Simulation summary

rVV10+U gives lanthanum bismuth iron oxide (LaBiFe₂O₆) [R3] (ferromagnetic (0001) planes stacked antiferromagnetically) a magnetization M of 0.00 μ_B/atom.

GGA-PBEsol gives D023 MnPd₃ [I4/mmm] a magnetization M of 1.17 μ_B/atom.